- A-lanthanum oxide, complex of hafnium replacing lanthanum and yttrium replacing lanthanum (HfLa–YLa), charge 0, spin 1/2, about C1 symmetry, nucleus: La with 7 O at 2.37 to 3.11 Å, 3.62 Å from the atom with the most spin: PBEsol on HSE06 geometries (remark: the isotropic part lacks core polarization) isotropic hyperfine constant a$_{iso}$ of ¹³⁹La 58.2 MHz, ¹³⁹La dipolar hyperfine term A$_{dip}$ (A∥ = A$_{iso}$ + 2A_dip) 7.73 MHz